Formula; Symmetry; Functional; Formation energy [eV/atom]
Hf4AuGeC2; P-6m2; optB86b-vdW; -0.9